Calculated properties

We ran PBEsol+DMFT on FeNaSb2O6 [R3, #146] (at the lattice parameters of NaFeBi2O6) and found that its maximum dynamically screened moment of a d shell in the paramagnetic state is 4.746 μ_B and its largest instantaneous d-electron local moment is 4.770 μ_B.